Zr2TiPd2Ni2As4 (Pm), +3% biaxial strain in the (001) plane
functional: r²SCAN
cell volume per atom: 17.2 Å³/atom

Ga₄NPAs₂ (P-4m2)
functional: HSE12s
theoretical E_gap: 0.83 eV

Cu₄LiPd₇ (Pmm2)
functional: PBEsol
density of states within about 0.4 eV of the Fermi energy: 0.784 states/eV per atom

Fr2CuCl5 (P4/mmm)
functional: r²SCAN
calculated density: 4.148 g/cm³
nearest-neighbor distance averaged over all atoms: 2.664 Å
cell parameter a: 7.306 Å
cell length c: 5.151 Å
Cl-site bond distance averaged over the first neighbor shell: 2.383 Å

YIn2BiTe4 (P2/m)
functional: PET-OMat-S (machine-learned potential)
formation energy per atom: -0.62 eV atom⁻¹

TaSi (Cmmm)
functional: PBEsol
formation energy per atom: -0.30 eV atom⁻¹

FeMn₃Ti₄ (I4/mmm), I4/mmm atomic arrangement with 50% mixed pairs
functional: r²SCAN
cell volume per atom: 12.9 Å³/atom

Ni₅Nb (C2/m)
functional: r²SCAN
formation energy per atom: -0.15 eV atom⁻¹

MnFe2Pt2Pd5 (P4mm), -1.6% biaxial strain in the (001) plane
functional: LDA
magnetization M: 1.15 μB/atom

ScY₃O₆ (R-3), +1.5% biaxial strain parallel to (10-10)
functional: PET-OMAD-S (machine-learned potential)
E_strained − E_unstrained: 4.932 meV atom⁻¹
average in-plane stress (σ_xx + σ_yy)/2 (tensile > 0): 3.766 GPa

AgW (Pm-3m), pressure: 6 GPa
functional: PBEsol
density of states within about 0.2 eV of the Fermi energy: 1.201 states/eV per atom
mean magnitude of the group velocity on the Fermi surface: 3.975 10⁵ m/s

Sn₄P₅ (C2/m)
functional: WC
density of states within about 0.2 eV of the Fermi energy: 0.437 states/eV per atom

LuKO₂ (P6₃/mmc)
functional: HSE06
cell parameter a: 3.392 Å
cell length c: 12.43 Å
calculated density: 6.598 g/cm³
nearest-neighbor distance averaged over all atoms: 2.394 Å
shortest K–neighbor distance in the first coordination shell: 2.775 Å
maximum distance from K to its first-shell neighbors: 2.775 Å

C₂H₁₂Ga₂N₂ (P2₁/c), pressure: 0.5 GPa
functional: HSE06+D3
theoretical minimum vertical band gap: 6.061 eV

ZrNaPO₅ (C2/c), +2.4% biaxial strain parallel to (001)
functional: DD-r2SCANH
strong-absorption edge at α = 10 × 10⁴ cm⁻¹: 7.909 eV
reflectance at 589 nm: 5.992 %
optical constant n at 589 nm: 1.648
extinction coefficient κ (λ = 589 nm): 0.000
optical constant n at 193 nm: 1.851
extinction coefficient κ (λ = 193 nm): 0.000

Mo₂O₂ICl₇ (P1), pressure: 2 GPa
functional: r2SCAN+rVV10
average electron effective mass: 1.33 m0